DFT results

Calculations on a Ga atom (with a share of the trapped electrons; neighbours O at 1.86, 1.92 and 1.99 Å; nearest metal In at 2.73 Å; 1.74 Å from the defect) at an O vacancy holding one H (charge -1; as H on metal; the missing O was bonded to 2 In and 1 Ga; nearest metals Ga at 1.7 Å, In at 1.8 Å, In at 2.2 Å, Ga at 3.3 Å and Zn at 3.5 Å) in a-InGaZnO4 obtained at a quenching rate of 3 K ps⁻¹ with HSE06 on r2SCAN geometries (remark: such values missed their lab check; a learned potential made the glass; it may ionize in a larger cell; metals trap two of the electrons, and in HSE06 such forms are almost never as stable as charge +1; the sign means little, as η is near 1) yield a C_Q (e²qQ/h) of ⁷¹Ga of 22.4 MHz and an EFG asymmetry parameter η of 0.96.